Simulation summary

Task: estimate the HSE06 result for Fe substituting for Zn in Cu2ZnSnS4 (space group I-4) (1 in 4).
Answer: substitution energy 0.20 eV

Q: What does PET-OMat-S (machine-learned potential) give for Sn at the In position (Sn_In) (site 6 of 7) in In7P4As2Sb (space group Imm2, #44) (1 of 14 replaced)?
A: The substitution energy is 0.61 eV.

Task: estimate the HSE06 result for Ga at the Cd position (Ga_Cd) (site 5 of 7) in Cd7STe6 (space group R3m, #160) (1 of 21 replaced) (remark: doubtful).
Answer: substitution energy 1.12 eV

Task: estimate the PET-MAD-S 1.6 (machine-learned potential) result for Al at the As position (Al_As) (next to 6 Os and 3 Zr) in ZrOsAs (space group P31m, #157) (1 of 9 replaced).
Answer: substitution energy -1.05 eV

Task: estimate the PBEsol result for Se at the P position (Se_P) (next to 2 Ga and 2 In) in In3Ga5P2Sb6 (space group Pmm2, #25) (1 of 4 replaced).
Answer: substitution energy -0.23 eV

Q: What does r2SCAN+SOC give for In substituting for Al in Sc2Pd3Al (space group P-3m1) (1 in 8) (remark: doubtful: it includes the strain energy of another functional's geometry)?
A: The substitution energy is 0.27 eV.

Task: estimate the MACE-MPA-0 (machine-learned potential) result for O substituting for P (site 3 of 3) in Ga4Al3P7 (space group R3) (1 in 21).
Answer: substitution energy -1.04 eV

Q: What does r2SCAN give for Al at the Zn position (Al_Zn) in Ti5ZnGa2 (space group C2/m, #12) (1 of 4 replaced)?
A: The substitution energy is -0.73 eV.

Task: estimate the HSE06 result for Zn at the Ge position (Zn_Ge) in SrCo2GeP (space group I4mm, #107) (1 of 5 replaced).
Answer: substitution energy 0.69 eV

Q: What does rev-vdW-DF2 give for Te at the Se position (Te_Se) in Pb5SnS5Se (space group P3m1, #156) (1 of 4 replaced) (remark: doubtful: it includes the strain energy of another functional's geometry)?
A: The substitution energy is 0.56 eV.

Task: estimate the revTPSS result for P at the S position (P_S) (site 2 of 3) in SnPtS3Te (space group P3m1, #156) (1 of 12 replaced) (remark: doubtful: it includes the strain energy of another functional's geometry).
Answer: substitution energy 0.51 eV

Task: estimate the SevenNet-l3i5 (machine-learned potential) result for F at the O position (F_O) (site 2 of 2) in TiSn2O6 (space group P4_2/mnm, #136) (1 of 24 replaced).
Answer: substitution energy -0.36 eV

Q: What does PET-OMAD-S (machine-learned potential) give for Pb substituting for Ga in MgGa3 (space group Pm-3m) (1 in 24)?
A: The substitution energy is 0.41 eV.

Q: What does vdW-DF-C09 give for Bi at the Ca position (Bi_Ca) in CaPdF4 (space group I4/mcm, #140) (1 of 4 replaced) (remark: doubtful: it includes the strain energy of another functional's geometry)?
A: The substitution energy is 5.82 eV.

Q: What does rMS-RPBEl give for Cd at the Au position (Cd_Au) in Pt3Au2 (space group P-3m1, #164) (1 of 14 replaced) (remark: doubtful: it includes the strain energy of another functional's geometry)?
A: The substitution energy is -0.92 eV.

Q: What does BEEF-vdW give for Sb substituting for Mg (site 3 of 3) in Mg3Zn5O8 (space group R3m) (1 in 9) (remark: doubtful: it includes the strain energy of another functional's geometry)?
A: The substitution energy is 5.77 eV.

Q: What does MACE-MPA-0+D3(BJ) (machine-learned potential) give for H at the O position (H_O) in Zn2SiO4-II (1 of 16 replaced)?
A: The substitution energy is 4.78 eV.

Task: estimate the r2SCAN result for Al substituting for Co in TiVMoCo (space group P4mm) (1 in 8).
Answer: substitution energy -1.92 eV

Q: What does SOGGA11 give for Al at the Ge position (Al_Ge) (next to 4 Co) in Sr2RuCo3Ge4 (space group C222, #21) (1 of 12 replaced) (remark: doubtful: it includes the strain energy of another functional's geometry)?
A: The substitution energy is 0.64 eV.

Q: What does r2SCAN give for Na substituting for K in K2TcF6 (space group P-3) (1 in 6)?
A: The substitution energy is 0.71 eV.

Q: What does HSE06 give for S at the P position (S_P) (site 2 of 3) in GaAlNP (space group Cm, #8) (1 of 9 replaced) (remark: doubtful: it includes the strain energy of another functional's geometry)?
A: The substitution energy is -0.08 eV.

Task: estimate the r2SCAN+rVV10 result for Nb at the Mo position (Nb_Mo) in VMo2CrN4 (space group P-6m2, #187) (1 of 8 replaced).
Answer: substitution energy -1.17 eV

Task: estimate the r2SCAN+SOC result for Pb at the Ga position (Pb_Ga) (9-fold site) in SrPt6Ga4 (space group P-6m2, #187) (1 of 12 replaced).
Answer: substitution energy 2.51 eV

Q: What does MS-B86bl give for Cd substituting for Ti in delta′-Ti2N (space group I41/amd) (1 in 20) (remark: doubtful: it includes the strain energy of another functional's geometry)?
A: The substitution energy is 3.55 eV.